Computed values

Within r²SCAN, monoclinic NiW3B4 (Cm, monoclinic) is found to have a lowest zone-center optical phonon frequency (negative if imaginary) of 90.73 1/cm.